r2SCAN+rVV10 run on amorphous SiO2 surface bearing 4.1 OH groups per nm², reaction Ir(MeCp)(chd) → Ir(MeCp)* + chd (Ir(MeCp)(chd) = (1,3-cyclohexadiene)(methylcyclopentadienyl)iridium), 1.45 nm² cell (remark: one patch of a glass that a learned potential made; the slab has a lower form) finished: Bader charge of the reacting O atom at the transition state = -1.68 e, Bader charge of the reacting Ir atom at the transition state = 0.47 e
r2SCAN+rVV10 run on bare (110) face of molybdenum, MoO2Cl2 adsorbed on a full inhibitor layer of (dimethylamino)dimethyl(octyl)silane (bound by SiMe2(nOct)(NMe2) → SiC12H28N* + ½ H2; 2.6 per nm²), 1.54 nm² cell (remark: not checked against measurements; the adsorbed precursor is ionized, so this holds only at about one per cell) finished: non-dissociative adsorption energy (negative if bound) = -1.38 eV
r2SCAN+rVV10 run on bare (111) face of copper, Si(NCO)4 adsorbed on a full inhibitor layer of aniline (bound by aniline → C6H6N* + ½ H2; 5.4 per nm²), less one molecule per cell,, 1.48 nm² cell finished: shortest C–H distance between the molecule and an inhibitor (C in the molecule, H in the inhibitor) = 2.69 Å, elevation of the precursor's Si above the highest non-hydrogen atom of the undisturbed layer = 3.5 Å, total Bader charge of the adsorbed molecule = -0.02 e
transition-state theory on rev-vdW-DF2//r2SCAN+rVV10 run on bare Ru(0001), reaction C2H5S* + H2 → C2H6S + H* at a full inhibitor layer of diethyl sulfide (bound by Et2S → C2H5S* + C2H5*; 2.5 per nm²), 1.57 nm² cell, gas at 10 Pa (remark: r2SCAN+rVV10 missed its lab check on layers' densities and losses; the reference surface relaxed to a lower form) finished: log10 kr (reverse reaction, kr in s⁻¹) at 250 °C = 12.9, Ea,des of the gaseous product at 250 °C (Arrhenius) = 0.69 eV, log10 of the rate coefficient for desorption of the gaseous product in s⁻¹ at 250 °C = 11.0, log10 of the probability of reaction per gas-surface collision at 250 °C = -12.6
r2SCAN+rVV10 run on clean (100) surface of TiN, reaction Mo(CO)6 → Mo(CO)5* + CO* at a full inhibitor layer of butanal (bound by butanal → C4H7O* + ½ H2; 5.6 per nm²), less one molecule per cell,, 1.78 nm² cell (remark: other bonds change too; the inhibitors move aside, over an unknown barrier) finished: Mo–C distance between the reacting atoms in the transition state = 3.25 Å, C–Ti distance between the reacting atoms in the transition state = 3.34 Å
r2SCAN+rVV10 run on amorphous HfO2 with 6.7 OH per nm², reaction O-[C3H9Si]* + ZrCl4 → O-ZrCl3* + [C3H9Si]Cl at a full inhibitor layer of (dimethylamino)trimethylsilane (bound by SiMe3(NMe2) + H* → SiC3H9* + C2H7N; 2.5 per nm²), less one molecule per cell,, 1.19 nm² cell (remark: one patch of a glass that a learned potential made) finished: Bader charge of the reacting O atom at the transition state = -1.31 e, Bader charge of the reacting Si atom at the transition state = 2.88 e, Bader charge of the reacting Zr atom at the transition state = 2.50 e, Bader charge of the reacting Cl atom at the transition state = -0.71 e
optB88-vdW//r2SCAN+rVV10 run on bare W(110), reaction Mo(C6H6)2 → Mo(C6H6)* + C6H6* at a full inhibitor layer of butanethiol (bound by BuSH → C4H9S* + ½ H2; 6.1 per nm²), 1.48 nm² cell (remark: not checked against measurements; from a constrained structure, not a true saddle; the inhibitors move aside, over an unknown barrier) finished: reaction barrier from the adsorbed state = 9.47 eV
transition-state theory on r2SCAN+rVV10 run on Ge(100)-(2×1), with one H on each dimer atom, reaction Ge-H* + HfCl4 → Ge-HfCl3* + HCl, 1.28 nm² cell, gas at 10 Pa (remark: this method missed its lab check on sticking probabilities; with estimated vibrations) finished: log10 of the first-order pre-exponential factor for reaction of the adsorbed species in s⁻¹ at 250 °C = 13.0, decadic logarithm of the rate coefficient in s⁻¹ for reaction out of the adsorbed state at 250 °C = -0.9